Relaxed structures from a DFT study of these cases:
- an O vacancy with added 2 H near the interface of amorphous La2O3 on amorphous SiO2
- an O vacancy near the interface of amorphous La2O3 on amorphous SiO2

They can include metastable forms and reference structures, such as a clean host or a free molecule. Learned potentials proposed many of the starting structures, and made any amorphous part.

A periodic cell (H2La36O123Si35, charge +4), relaxed in HSE06:
196
Lattice="11 0 0 0 11 0 0 0 26.0342" pbc="T T T"
Si 1.188 3.867 0.036
O 1.102 5.441 0.041
O 0.866 8.194 0.205
La 4.86 10.321 0.185
O 5.439 8.01 0.261
La 1.208 0.731 0.407
O 10.961 3.017 0.657
O 7.32 10.534 0.712
La 8.662 2.979 0.844
O 2.517 3.313 0.849
O 9.905 0.165 0.872
La 10.165 6.577 0.951
O 2.908 10.331 1.069
La 2.655 7.076 1.388
O 5.591 3.335 1.855
O 8.696 4.938 2.213
O 5.265 10.592 2.528
O 0.723 6.219 2.603
O 9.454 8.358 2.662
La 7.186 9.031 2.697
O 1.128 0.834 2.807
O 8.391 1.961 2.848
La 6.393 5.365 2.921
O 4.069 5.893 2.909
La 9.979 0.065 3.301
La 2.82 3.94 3.295
O 2.526 8.287 3.399
La 2.981 10.565 3.441
La 6.142 1.603 3.525
La 9.618 3.984 4.219
O 6.351 7.475 4.169
O 3.654 2.109 4.294
La 0.178 7.64 4.263
O 7.906 10.223 4.548
O 6.859 4.008 4.609
O 1.008 3.773 4.728
O 10.104 1.773 4.988
La 3.963 7.326 4.993
O 0.43 10.012 4.988
La 1.301 1.635 5.51
O 3.641 5.047 5.567
O 9.966 5.833 5.605
O 6.16 1.404 5.842
O 3.306 10.192 5.865
O 1.759 7.443 6.187
La 7.433 8.468 6.204
La 5.307 3.598 6.305
La 8.393 1.032 6.378
La 1.516 5.135 6.722
O 5.298 8.122 6.978
La 1.432 9.599 6.988
O 1.532 2.75 7.502
La 4.96 10.634 7.532
O 8.684 3.094 7.583
O 7.411 10.325 7.649
O 10.514 0.392 7.782
La 8.882 5.621 7.752
O 8.897 7.928 7.925
O 6.323 5.028 8.025
O 5.107 2.111 8.345
O 10.983 5.083 8.537
O 2.758 10.908 8.585
O 2.94 5.453 8.745
La 4.849 6.742 8.935
La 10.559 2.637 8.95
La 9.37 9.914 9.113
La 3.027 2.243 9.223
La 7.018 3.077 9.296
O 4.901 9.215 9.77
O 8.615 4.733 10.046
O 8.774 1.481 10.084
La 1.304 5.749 10.323
O 0.297 9.026 10.434
O 1.347 3.428 10.596
La 2.626 9.808 10.654
O 3.048 7.311 11.041
O 6.092 6.609 11.144
O 2.929 1.088 11.234
La 6.4 8.997 11.44
O 8.582 9.888 11.359
O 6.684 2.968 11.696
La 8.139 5.495 11.947
O 4.253 4.107 11.958
La 8.386 1.162 12.2
O 5.997 0.119 12.482
O 10.545 6.354 12.548
La 10.345 8.858 12.535
La 2.175 2.673 12.566
La 4.169 6.404 12.65
Si 5.509 3.421 12.662
O 0.055 1.685 12.893
O 1.63 9.758 12.985
O 1.798 5.12 13.111
O 8.915 3.427 13.212
O 8.128 7.801 13.247
O 4.885 2.263 13.626
O 6.221 4.609 13.64
O 5.58 8.136 13.646
Si 0.482 5.783 13.737
Si 5.205 0.657 13.751
O 3.76 0.009 14.11
O 9.739 10.793 14.067
Si 10.867 0.875 14.232
Si 2.315 10.299 14.309
Si 6.998 7.925 14.391
Si 9.413 3.725 14.663
O 0.936 7.057 14.713
O 10.62 4.793 14.754
O 1.282 0.456 14.96
O 6.268 0.571 14.988
Si 6.726 4.944 15.176
O 10.201 2.268 15.315
O 3.463 6.448 15.295
O 7 6.518 15.257
O 2.565 9.049 15.328
O 7.287 9.123 15.478
O 8.091 4.127 15.566
Si 2.193 7.513 15.609
H 10.781 2.474 16.069
O 5.396 4.603 16.052
Si 6.856 10.548 16.07
Si 4.048 5.394 16.424
O 2.836 4.319 16.703
O 8.146 0.304 16.767
O 2.014 7.388 17.214
O 5.678 10.397 17.171
O 0.996 2.582 17.67
O 4.311 6.232 17.769
Si 2.342 3.523 17.99
Si 8.814 0.84 18.096
O 10.444 0.428 18.164
O 3.443 2.371 18.325
O 8.988 2.47 18.301
Si 3.245 7.351 18.275
O 3.971 8.762 18.378
Si 5.12 9.845 18.555
Si 0.463 1.51 18.723
O 10.077 4.667 19.125
O 4.35 0.067 19.342
O 1.93 4.379 19.285
O 7.996 0.382 19.387
O 6.384 9.272 19.389
Si 3.519 1.375 19.572
Si 9.389 3.324 19.611
H 10.145 5.429 19.705
O 2.681 6.869 19.677
O 1.737 0.987 19.768
O 10.779 2.224 20.143
Si 7.56 10.039 20.189
Si 2.39 5.483 20.421
O 8.942 9.212 20.351
O 8.328 3.469 20.74
O 3.891 2.142 20.891
O 3.719 4.826 21.041
Si 0.718 1.165 21.235
O 0.289 8.272 21.154
O 10.853 10.867 21.279
Si 10.152 9.368 21.429
O 1.267 5.869 21.531
O 6.905 10.512 21.568
Si 4.306 3.496 21.715
O 5.891 3.588 21.726
Si 7.449 3.5 22.114
O 2.798 7.894 22.113
Si 1.248 7.405 22.164
O 1.548 1.758 22.401
O 7.791 2.097 22.797
O 4.666 9.557 22.756
O 9.495 9.321 22.863
Si 6.174 10.071 22.925
O 7.852 4.766 22.971
O 3.624 3.291 23.154
Si 3.797 8.292 23.313
O 0.745 7.668 23.658
O 7.048 8.957 23.681
Si 2.427 2.321 23.761
O 4.831 7.147 23.754
O 6.089 0.379 23.885
O 8.752 6.988 23.851
Si 8.596 8.566 23.955
Si 7.318 1.427 24.194
Si 8.095 5.587 24.353
O 1.352 3.236 24.513
O 2.95 8.694 24.636
O 0.833 10.289 24.561
O 8.606 0.611 24.721
O 3.167 1.344 24.759
Si 1.254 8.792 24.81
O 6.667 5.877 25.092
O 6.788 2.504 25.23
Si 5.298 6.757 25.285
O 9.05 4.906 25.398
O 9.03 9.052 25.43
La 4.658 3.472 25.896
O 4.235 5.722 25.898
Si 8.735 10.575 26.005

A periodic cell (H2La36O123Si35, charge +4), relaxed in HSE06:
196
Lattice="11 0 0 0 11 0 0 0 26.0342" pbc="T T T"
Si 1.201 3.861 0.043
O 1.122 5.436 0.041
O 0.874 8.188 0.205
La 4.857 10.337 0.179
O 5.447 8.025 0.273
La 1.212 0.734 0.415
O 10.972 3.023 0.675
O 7.325 10.553 0.713
O 2.534 3.304 0.849
O 9.914 0.165 0.885
La 8.663 2.981 0.855
La 10.18 6.566 0.957
O 2.909 10.328 1.07
La 2.668 7.083 1.388
O 5.66 3.333 1.823
O 8.71 4.936 2.224
O 5.266 10.598 2.52
O 0.745 6.215 2.606
O 9.452 8.347 2.664
La 7.185 9.026 2.681
O 1.14 0.832 2.824
O 8.409 1.967 2.866
La 6.403 5.363 2.918
O 4.075 5.881 2.906
La 9.982 0.058 3.312
La 2.8 3.947 3.296
O 2.539 8.29 3.403
La 2.994 10.566 3.442
La 6.154 1.602 3.52
La 9.62 3.967 4.228
O 6.347 7.479 4.163
O 3.685 2.14 4.29
La 0.176 7.633 4.269
O 7.892 10.229 4.532
O 6.85 4.006 4.609
O 1.002 3.763 4.736
O 10.113 1.76 5.002
La 3.959 7.309 4.989
O 0.402 9.988 4.997
La 1.309 1.627 5.521
O 3.617 5.047 5.565
O 9.983 5.823 5.609
O 6.154 1.399 5.84
O 3.264 10.263 5.873
O 1.758 7.446 6.191
La 7.409 8.479 6.192
La 5.278 3.582 6.286
La 8.385 1.031 6.376
La 1.497 5.136 6.724
O 5.271 8.137 6.965
La 1.415 9.6 6.996
O 1.525 2.751 7.51
La 4.942 10.649 7.533
O 8.674 3.096 7.571
O 7.397 10.328 7.645
La 8.866 5.621 7.739
O 10.508 0.387 7.783
O 8.877 7.927 7.903
O 6.296 5.031 8.011
O 5.083 2.11 8.337
O 10.964 5.081 8.541
O 2.742 10.915 8.599
O 2.923 5.448 8.751
La 10.548 2.64 8.943
La 4.829 6.745 8.927
La 9.354 9.903 9.097
La 3.012 2.245 9.242
La 6.996 3.087 9.276
O 4.885 9.22 9.765
O 8.58 4.742 10.025
O 8.756 1.481 10.069
La 1.293 5.743 10.327
O 0.283 8.997 10.413
O 1.32 3.419 10.603
La 2.613 9.804 10.651
O 3.037 7.311 11.038
O 6.063 6.618 11.136
O 2.907 1.084 11.254
O 8.56 9.881 11.333
La 6.378 8.999 11.439
O 6.634 2.929 11.671
La 8.115 5.509 11.929
O 4.224 4.098 11.95
La 8.362 1.16 12.167
O 5.973 0.105 12.504
La 10.331 8.823 12.509
La 2.153 2.675 12.584
Si 5.48 3.405 12.648
O 10.508 6.312 12.588
La 4.153 6.401 12.649
O 0.027 1.722 12.94
O 1.614 9.742 12.97
O 8.858 3.47 13.132
O 1.799 5.126 13.085
O 8.113 7.821 13.237
O 4.857 2.255 13.629
O 6.198 4.606 13.611
Si 0.466 5.717 13.749
O 5.569 8.142 13.663
Si 5.173 0.648 13.765
O 9.738 10.716 14.009
O 3.733 10.99 14.14
Si 10.828 0.833 14.222
Si 2.283 10.271 14.309
Si 6.994 7.934 14.391
Si 9.373 3.657 14.6
O 10.664 4.617 14.711
O 0.891 6.966 14.77
O 1.236 0.413 14.959
O 6.246 0.577 15.005
Si 6.718 4.939 15.143
O 9.884 2.087 15.24
O 7.01 6.512 15.236
O 3.449 6.426 15.289
O 2.514 9.002 15.31
O 8.071 4.099 15.519
O 7.297 9.138 15.487
Si 2.163 7.466 15.62
H 9.163 1.598 15.692
O 5.401 4.596 16.029
Si 6.877 10.569 16.072
Si 4.055 5.381 16.416
O 8.199 0.404 16.705
O 2.86 4.301 16.708
O 2.02 7.359 17.23
O 5.778 10.435 17.244
O 1.032 2.579 17.7
O 4.34 6.233 17.748
Si 2.362 3.516 18.001
Si 8.824 0.841 18.121
O 10.444 0.428 18.191
O 8.965 2.461 18.345
Si 3.276 7.349 18.262
O 3.989 8.773 18.304
O 3.475 2.373 18.353
Si 5.137 9.838 18.577
Si 0.481 1.514 18.723
O 10.101 4.665 19.119
O 7.954 0.308 19.334
O 1.966 4.406 19.281
O 4.351 0.048 19.361
O 6.358 9.213 19.442
Si 3.529 1.366 19.59
Si 9.412 3.332 19.629
H 10.191 5.427 19.695
O 2.762 6.884 19.69
O 1.747 0.976 19.782
O 10.793 2.227 20.151
Si 7.553 9.994 20.2
Si 2.435 5.495 20.42
O 8.949 9.193 20.363
O 8.355 3.499 20.759
O 3.904 2.122 20.916
O 3.746 4.817 21.053
Si 0.727 1.163 21.239
O 0.31 8.284 21.156
O 10.846 10.873 21.283
Si 10.164 9.368 21.437
O 1.302 5.888 21.52
O 6.926 10.513 21.573
Si 4.321 3.482 21.729
O 5.907 3.566 21.742
Si 7.467 3.506 22.127
O 2.819 7.914 22.118
Si 1.272 7.417 22.163
O 1.558 1.747 22.41
O 7.832 2.102 22.797
O 4.683 9.572 22.774
O 9.513 9.319 22.874
Si 6.194 10.079 22.935
O 7.846 4.776 22.989
O 3.632 3.285 23.167
Si 3.815 8.303 23.323
O 0.766 7.671 23.657
O 7.064 8.96 23.686
Si 2.437 2.308 23.769
O 4.849 7.158 23.765
O 6.116 0.391 23.886
O 8.771 6.99 23.868
Si 8.611 8.569 23.967
Si 7.346 1.438 24.192
Si 8.107 5.593 24.369
O 1.358 3.215 24.525
O 2.963 8.7 24.645
O 0.841 10.29 24.57
O 8.628 0.621 24.729
O 3.183 1.33 24.764
Si 1.265 8.793 24.814
O 6.686 5.897 25.117
O 6.809 2.524 25.214
Si 5.312 6.771 25.298
O 9.063 4.904 25.407
O 9.037 9.059 25.441
La 4.677 3.481 25.892
O 4.25 5.732 25.905
Si 8.745 10.584 26.012

A periodic cell (H2La36O123Si35, charge +3, net moment 1 μB), relaxed in HSE06:
196
Lattice="11 0 0 0 11 0 0 0 26.0342" pbc="T T T"
O 5.473 8.034 0.201
O 0.898 8.076 0.168
La 4.91 10.379 0.154
La 1.266 0.633 0.49
O 0.033 2.942 0.708
O 7.361 10.614 0.668
O 2.617 3.299 0.839
La 10.373 6.328 0.808
O 9.924 0.214 0.892
La 8.688 2.899 0.864
O 2.956 10.07 1.127
La 2.829 7.315 1.387
O 5.875 3.398 1.764
O 8.851 4.907 2.244
O 0.973 6.186 2.481
O 5.328 10.675 2.509
La 7.264 9.09 2.673
O 9.521 8.498 2.799
O 1.215 0.746 2.853
O 8.453 1.972 2.937
La 6.518 5.42 2.892
O 4.192 5.95 2.898
La 2.801 4.099 3.232
La 10.03 0.014 3.354
La 6.188 1.676 3.515
O 2.618 8.317 3.478
La 3.115 10.574 3.465
O 3.704 2.237 4.229
O 6.422 7.541 4.151
La 0.243 7.599 4.212
La 9.632 3.932 4.267
O 6.886 4.081 4.612
O 7.891 10.28 4.56
O 1.036 3.819 4.705
O 10.209 1.74 5.039
La 4.032 7.3 5.016
O 0.36 9.894 5.026
La 1.44 1.688 5.461
O 3.633 5.08 5.566
O 10.027 5.837 5.62
O 6.203 1.476 5.829
O 3.247 10.397 5.898
O 1.796 7.464 6.2
La 7.464 8.508 6.184
La 5.303 3.613 6.285
La 8.419 1.035 6.371
La 1.512 5.166 6.733
O 5.306 8.173 6.962
La 1.405 9.619 6.996
O 1.575 2.756 7.493
O 8.71 3.105 7.575
La 4.957 10.632 7.584
O 7.416 10.353 7.65
O 10.52 0.369 7.836
La 8.891 5.631 7.752
O 8.885 7.933 7.934
O 6.317 5.037 8.012
O 5.108 2.11 8.351
O 10.984 5.081 8.552
O 2.762 10.9 8.642
O 2.939 5.479 8.755
La 10.58 2.616 8.935
La 4.852 6.754 8.951
La 9.355 9.909 9.14
La 3.034 2.231 9.251
La 7.029 3.084 9.287
O 4.91 9.206 9.764
O 8.586 4.763 10.05
O 8.779 1.495 10.091
La 1.304 5.739 10.343
O 0.282 9.024 10.464
O 1.343 3.416 10.601
La 2.606 9.796 10.688
O 6.081 6.603 11.148
O 3.051 7.308 11.052
O 2.914 1.08 11.264
O 8.563 9.887 11.377
La 6.387 8.989 11.468
O 6.665 2.949 11.684
O 4.235 4.09 11.949
La 8.127 5.493 11.967
La 8.377 1.161 12.212
O 5.976 0.108 12.489
La 2.157 2.661 12.592
O 10.528 6.358 12.572
La 10.325 8.856 12.571
Si 5.491 3.401 12.653
La 4.152 6.385 12.671
O 0.046 1.67 12.908
O 1.62 9.715 13.013
O 1.784 5.123 13.098
O 8.92 3.412 13.21
O 8.094 7.815 13.274
O 4.862 2.247 13.619
O 6.207 4.59 13.624
O 5.544 8.122 13.643
Si 5.183 0.639 13.764
Si 0.474 5.778 13.752
O 9.723 10.787 14.069
O 3.739 10.983 14.115
Si 10.851 0.87 14.256
Si 2.298 10.27 14.338
Si 6.952 7.918 14.414
Si 9.412 3.705 14.668
O 0.933 7.036 14.74
O 10.619 4.773 14.751
O 1.266 0.434 14.965
O 6.24 0.553 14.997
Si 6.707 4.919 15.17
O 6.959 6.496 15.249
O 10.199 2.252 15.324
O 3.463 6.434 15.303
O 2.544 9.027 15.368
O 8.079 4.12 15.54
O 7.191 9.099 15.52
Si 2.189 7.486 15.649
O 5.376 4.562 16.028
H 10.748 2.419 16.118
Si 6.791 10.539 16.116
Si 4.035 5.356 16.426
O 2.816 4.298 16.676
O 8.099 0.237 16.797
O 2.017 7.322 17.249
O 5.584 10.44 17.193
O 0.969 2.588 17.637
O 4.322 6.18 17.771
Si 2.289 3.516 17.971
Si 8.675 0.952 18.104
O 8.544 2.572 18.125
O 10.307 0.653 18.263
Si 3.26 7.292 18.307
O 3.406 2.409 18.372
O 3.962 8.71 18.363
O 9.456 4.943 18.619
Si 5.015 9.883 18.578
Si 0.299 1.765 18.874
H 9.5 5.749 19.132
O 1.875 4.421 19.241
O 4.121 0.035 19.326
Si 9.094 3.545 19.319
O 7.87 0.452 19.397
O 6.295 9.338 19.416
Si 3.36 1.395 19.612
O 2.764 6.807 19.733
O 10.462 2.75 19.832
O 1.6 1.224 19.897
Si 7.523 10.082 20.165
O 8.924 9.264 20.278
Si 2.348 5.427 20.445
O 8.111 3.699 20.559
O 3.95 2.087 20.905
O 0.236 8.206 21.091
O 3.577 4.697 21.171
O 10.939 10.774 21.307
Si 10.134 9.342 21.368
O 1.251 5.872 21.552
O 6.939 10.479 21.595
Si 0.816 1.051 21.678
Si 4.287 3.403 21.791
O 5.847 3.656 21.843
Si 7.447 3.582 22.02
Si 1.228 7.415 22.121
O 2.77 7.957 22.091
O 2.094 1.03 22.642
O 7.843 2.164 22.684
O 9.458 9.227 22.8
O 4.684 9.59 22.816
O 7.905 4.813 22.927
Si 6.211 10.069 22.949
O 3.717 3.065 23.269
Si 3.792 8.307 23.287
O 0.722 7.699 23.615
O 4.82 7.144 23.707
O 7.05 8.934 23.721
O 6.192 0.407 23.865
Si 2.694 1.933 23.903
O 8.77 6.974 24.033
Si 8.608 8.556 23.975
Si 7.402 1.501 24.098
Si 8.077 5.538 24.361
O 1.465 2.723 24.599
O 2.945 8.672 24.621
O 8.689 0.71 24.692
O 0.84 10.264 24.657
Si 1.26 8.75 24.797
O 3.517 1.17 25.034
O 6.869 2.574 25.14
O 6.614 5.809 25.055
Si 5.292 6.771 25.24
O 8.993 4.804 25.412
O 9.085 9.138 25.398
O 1.088 5.223 25.754
La 4.79 3.551 25.873
O 4.212 5.784 25.9
Si 1.269 3.679 26.002
Si 8.783 10.649 25.963

A periodic cell (H2La36O123Si35, charge +2), relaxed in HSE06:
196
Lattice="11 0 0 0 11 0 0 0 26.0342" pbc="T T T"
Si 1.339 3.932 0.032
La 4.889 10.429 0.139
O 5.644 8.104 0.273
O 0.964 8.222 0.363
La 1.324 0.925 0.468
O 7.394 10.844 0.642
O 9.97 0.428 0.849
La 8.698 3.029 0.782
O 0.086 3.27 0.81
O 2.689 3.385 0.825
La 10.311 6.487 0.927
O 2.996 10.524 1.113
La 2.795 6.989 1.375
O 6.099 3.28 1.547
O 8.787 4.966 2.207
La 7.267 8.979 2.507
O 5.36 10.543 2.482
O 0.903 6.106 2.593
O 9.511 8.244 2.561
La 6.485 5.302 2.841
O 1.312 1.002 2.946
O 8.6 2.057 2.856
O 4.118 5.705 2.912
La 10.081 0.077 3.288
La 2.735 3.824 3.314
La 6.352 1.513 3.41
O 2.733 8.267 3.371
La 3.072 10.568 3.474
O 6.395 7.48 4.038
O 4.143 2.301 4.125
La 9.633 3.895 4.21
La 0.217 7.579 4.192
O 7.961 10.236 4.367
O 7.01 4.08 4.608
O 0.467 9.865 4.803
O 1.012 3.659 4.862
La 4.01 7.114 4.933
O 10.129 1.647 5.053
O 3.58 4.922 5.611
O 10.037 5.769 5.642
O 6.343 1.395 5.742
La 1.26 1.532 5.74
O 3.051 10.746 5.977
La 5.324 3.437 6.135
O 1.802 7.343 6.07
La 7.358 8.518 6.079
La 8.47 0.955 6.459
La 1.432 5.12 6.73
O 5.219 8.147 6.858
La 1.364 9.447 6.995
O 8.731 3.041 7.602
O 7.348 10.281 7.641
La 4.854 10.575 7.646
O 1.475 2.748 7.732
La 8.809 5.553 7.711
O 10.537 10.933 7.669
O 8.718 7.832 7.817
O 6.278 4.923 8.091
O 5.002 2.01 8.277
O 10.916 5.206 8.59
O 2.821 9.923 8.655
O 2.925 5.404 8.843
La 4.867 6.759 8.974
La 9.26 9.707 9.119
La 10.561 2.842 9.203
La 7.007 2.936 9.22
La 3.166 2.958 9.337
O 5.187 9.09 9.818
O 8.908 1.32 10.043
O 8.616 4.457 10.143
La 1.18 6.082 10.385
O 0.029 8.395 10.493
O 1.186 3.678 10.739
La 2.956 9.812 10.839
O 2.694 1.22 10.897
O 6.162 6.512 11.124
O 3.195 7.27 11.159
O 8.497 9.778 11.435
O 6.591 2.468 11.581
O 4.21 3.803 11.557
La 6.391 8.792 11.652
La 8.02 5.286 12.061
La 8.509 1.082 12.158
Si 5.43 3.18 12.441
O 4.91 10.524 12.383
La 2.078 2.578 12.526
La 10.304 8.656 12.591
La 4.265 6.078 12.742
O 10.733 6.189 12.671
O 0.026 1.523 13.043
O 1.542 9.711 13.041
O 8.831 3.291 13.338
O 6.03 4.429 13.27
O 2.013 4.972 13.305
O 4.681 2.054 13.394
O 8.242 7.514 13.402
Si 4.789 0.446 13.668
Si 0.64 5.585 13.859
O 5.723 7.664 13.906
O 9.549 10.653 14.012
Si 10.707 0.668 14.346
O 3.386 0.165 14.435
Si 2.113 10.156 14.461
O 6.139 0.249 14.585
Si 7.168 7.698 14.592
Si 9.498 3.514 14.735
O 10.771 4.488 14.749
O 1.01 6.79 14.941
O 0.946 0.067 15.205
O 2.583 8.855 15.315
O 10.071 1.999 15.36
O 3.61 6.339 15.456
O 7.39 9.069 15.46
O 7.451 6.512 15.73
Si 2.293 7.339 15.74
O 8.355 3.989 15.83
Si 6.696 10.452 15.877
H 10.076 1.821 16.344
Si 7.262 5.059 16.316
O 5.686 4.697 16.373
O 7.77 0.411 16.661
Si 4.251 5.427 16.674
O 5.457 10.209 16.879
O 3.08 4.379 17.046
O 2.135 7.335 17.352
O 0.744 3.196 17.763
O 9.862 1.455 17.889
O 4.529 6.438 17.91
Si 8.239 1.141 17.997
O 7.84 5.135 18.014
O 7.575 2.62 18.217
Si 2.26 3.62 18.216
Si 3.345 7.449 18.434
Si 5.162 9.922 18.433
O 3.145 2.315 18.515
H 7.611 5.936 18.508
O 3.918 8.929 18.556
Si 10.599 2.66 18.784
Si 8.447 3.752 18.991
O 6.517 9.25 19.071
O 4.762 0.302 19.172
O 7.973 0.372 19.357
O 1.941 4.541 19.506
Si 3.649 1.339 19.703
O 2.829 6.964 19.848
Si 7.601 9.965 20.051
O 0.237 2.183 20.181
O 2.346 0.563 20.256
O 9.008 9.2 20.282
O 7.951 4.11 20.455
Si 2.504 5.587 20.61
O 4.322 2.277 20.827
Si 1.038 1.045 21.091
O 3.87 4.922 21.131
O 0.3 8.244 21.243
O 10.98 10.847 21.168
Si 10.227 9.438 21.367
O 6.812 10.258 21.406
Si 4.42 3.564 21.793
O 1.47 5.987 21.787
Si 7.548 3.822 22.025
O 5.949 3.839 22.151
O 2.832 8.155 22.249
Si 1.317 7.542 22.301
O 1.6 1.632 22.482
O 8.079 2.37 22.507
O 9.521 9.476 22.797
O 8.153 5.034 22.854
Si 6.277 10.163 22.904
O 3.589 3.294 23.146
O 4.728 9.754 23.052
Si 3.851 8.442 23.455
O 6.366 0.616 23.597
Si 2.466 2.232 23.743
O 7.14 9.089 23.735
O 4.883 7.261 23.804
O 0.81 7.827 23.795
Si 7.56 1.691 23.911
O 8.954 7.181 23.999
Si 8.714 8.754 23.971
Si 8.286 5.732 24.311
O 8.772 0.891 24.632
O 1.397 3.089 24.615
O 3.326 1.354 24.778
O 3.035 8.751 24.829
O 0.931 10.384 24.781
O 6.982 2.797 24.89
O 6.831 6.006 24.987
Si 1.332 8.88 24.989
Si 5.476 6.856 25.288
O 9.183 4.97 25.356
O 9.134 9.335 25.41
La 4.846 3.504 25.756
O 1.332 5.508 25.937
Si 8.819 10.857 25.933
O 4.49 5.777 25.958

A periodic cell (H2La36O123Si35, charge +1, net moment 1 μB), relaxed in HSE06:
196
Lattice="11 0 0 0 11 0 0 0 26.0342" pbc="T T T"
Si 1.353 3.877 0.073
La 4.89 10.412 0.126
O 5.686 8.092 0.227
O 0.99 8.184 0.304
La 1.316 0.852 0.49
O 7.398 10.78 0.607
O 9.968 0.371 0.834
La 8.698 3.011 0.787
O 0.096 3.224 0.843
O 2.705 3.33 0.855
La 10.32 6.467 0.916
O 2.989 10.442 1.106
La 2.808 6.99 1.397
O 6.143 3.288 1.568
O 8.8 4.954 2.203
O 9.492 8.215 2.536
La 7.254 8.971 2.5
O 5.36 10.559 2.456
O 0.907 6.12 2.583
O 8.608 2.041 2.844
O 1.294 0.931 2.925
La 6.498 5.313 2.856
O 4.119 5.687 2.915
La 10.058 0.057 3.307
La 6.361 1.508 3.435
La 2.73 3.81 3.359
O 2.77 8.268 3.378
La 3.086 10.577 3.489
O 6.381 7.482 4.046
O 4.138 2.264 4.1
La 9.617 3.877 4.232
La 0.17 7.549 4.21
O 7.92 10.244 4.339
O 7.013 4.083 4.607
O 0.389 9.811 4.825
O 0.989 3.628 4.888
La 3.998 7.105 4.953
O 10.089 1.631 5.062
O 3.553 4.893 5.599
O 10.025 5.771 5.63
O 6.349 1.426 5.747
La 1.201 1.511 5.83
O 2.985 10.749 5.981
O 1.789 7.327 6.058
La 7.323 8.571 6.092
La 5.322 3.456 6.165
La 8.456 0.999 6.526
La 1.407 5.118 6.76
O 5.176 8.194 6.86
La 1.326 9.417 7.011
O 8.7 3.103 7.584
O 10.542 10.976 7.645
La 8.771 5.598 7.722
O 7.31 10.308 7.655
La 4.81 10.578 7.705
O 1.416 2.78 7.763
O 8.737 7.887 7.78
O 6.244 4.961 8.067
O 4.962 2.051 8.269
O 10.878 5.27 8.601
O 2.753 9.956 8.667
O 2.88 5.436 8.839
La 4.81 6.807 9.028
La 9.261 9.744 9.138
La 10.51 2.916 9.25
La 6.97 2.988 9.241
La 3.123 2.981 9.371
O 5.125 9.166 9.813
O 8.856 1.373 9.999
O 8.559 4.513 10.137
La 1.142 6.138 10.424
O 0.009 8.487 10.485
O 1.132 3.732 10.746
O 2.626 1.264 10.912
La 2.868 9.863 10.871
O 6.107 6.598 11.105
O 3.166 7.302 11.127
O 8.444 9.832 11.396
O 6.486 2.425 11.549
O 4.138 3.836 11.522
La 6.337 8.868 11.677
La 8.006 5.363 12.105
La 8.49 1.162 12.164
Si 5.359 3.199 12.399
O 4.818 10.558 12.439
La 1.979 2.628 12.56
La 10.231 8.754 12.617
O 10.649 6.274 12.651
La 4.228 6.118 12.752
O 10.998 1.484 12.974
O 1.491 9.727 13.033
O 8.812 3.38 13.235
O 5.986 4.468 13.169
O 1.931 5.072 13.252
O 4.59 2.115 13.387
O 8.158 7.615 13.361
Si 4.685 0.509 13.704
Si 0.545 5.644 13.845
O 5.656 7.714 13.894
O 9.459 10.724 13.964
O 3.254 0.262 14.438
Si 10.563 0.804 14.381
Si 1.994 10.226 14.463
Si 7.107 7.761 14.591
O 5.997 0.338 14.668
Si 9.427 3.504 14.707
O 10.709 4.521 14.691
O 0.906 6.857 14.935
O 0.812 0.104 15.197
O 9.944 2.055 15.27
O 2.488 8.928 15.319
O 3.472 6.369 15.416
O 7.328 9.166 15.404
O 8.244 4.082 15.687
O 7.405 6.593 15.693
Si 2.195 7.406 15.726
Si 6.628 10.514 15.911
O 5.598 4.777 16.146
Si 7.212 5.138 16.332
Si 4.223 5.478 16.586
O 7.675 0.465 16.726
O 5.399 10.146 16.91
O 3.107 4.395 17.089
O 2.09 7.421 17.347
O 1.027 2.805 17.644
O 4.507 6.504 17.804
O 7.495 5.127 17.943
Si 8.044 1.317 18.038
O 9.571 1.905 18.044
O 7.063 2.569 18.237
Si 2.388 3.506 18.201
Si 0.109 1.683 18.351
Si 3.322 7.441 18.405
Si 5.203 9.842 18.471
O 3.391 2.333 18.648
O 3.928 8.892 18.7
Si 6.983 4.006 18.997
O 6.586 9.207 19.058
O 4.894 0.233 19.25
H 5.575 4.252 19.317
O 7.989 0.403 19.353
O 1.819 4.332 19.519
Si 3.832 1.287 19.797
O 2.777 6.789 19.752
Si 7.657 9.978 20.002
O 0.424 2.081 20.12
H 0.734 3.015 20.192
O 9.086 9.238 20.221
O 2.5 0.487 20.292
O 7.831 3.965 20.389
Si 2.436 5.458 20.559
O 4.434 2.152 21.012
O 3.777 4.766 21.099
Si 1.216 0.896 21.167
O 0.349 8.204 21.193
O 0.08 10.796 21.152
Si 10.269 9.389 21.327
O 6.894 10.232 21.388
O 1.425 5.901 21.742
Si 4.441 3.525 21.871
Si 7.53 3.789 21.978
O 5.935 3.913 22.246
O 2.87 8.03 22.19
Si 1.337 7.465 22.254
O 1.686 1.592 22.513
O 8.013 2.329 22.505
O 8.219 4.967 22.81
O 9.569 9.427 22.758
O 4.761 9.665 22.94
Si 6.31 10.101 22.858
O 3.601 3.292 23.228
Si 3.884 8.371 23.393
O 6.358 0.534 23.601
O 0.841 7.78 23.743
O 7.172 9.021 23.684
Si 2.519 2.194 23.817
O 4.904 7.196 23.78
Si 7.534 1.636 23.908
Si 8.747 8.704 23.928
O 8.996 7.131 23.955
Si 8.321 5.681 24.263
O 8.773 0.847 24.606
O 1.404 3.006 24.659
O 0.963 10.35 24.724
O 3.381 1.296 24.818
O 3.062 8.726 24.751
O 6.955 2.713 24.921
O 6.863 5.969 24.938
Si 1.363 8.843 24.933
O 9.204 4.931 25.332
Si 5.516 6.827 25.266
O 9.16 9.295 25.364
La 4.871 3.497 25.81
O 1.354 5.45 25.949
Si 8.823 10.809 25.905
O 4.534 5.768 25.976
